1. Ba2H3Br (P-3m1): GW (G₀W₀@r²SCAN) theoretical electronic band gap 3.99 eV